Task: estimate the DFT (PBEsol) result for the point defect Se_S^{0} (site 2 of 2) in orthorhombic ordered PbS0.75Se0.25 (#65) (relative to the pure elements, supercell of 32 atoms).
Answer: formation enthalpy 0.05 eV

Q: What does MACE-MPA-0 (machine-learned potential) give for Na2ThAs2 (P-3m1) (remark: without LO-TO splitting)?
A: The highest-frequency Γ mode without LO–TO splitting is 191 1/cm.

Q: What does r2SCAN meta-GGA give for the point defect Sb_Ni in fcc Ni (1 in every 27 substituted) (remark: doubtful)?
A: The substitutional energy is 0.25 eV.

Q: What does r2SCAN meta-GGA give for TiTaMo3 (Fmm2)?
A: The electronic density of states near the Fermi level (within about 0.2 eV) is 0.882 states/eV per atom.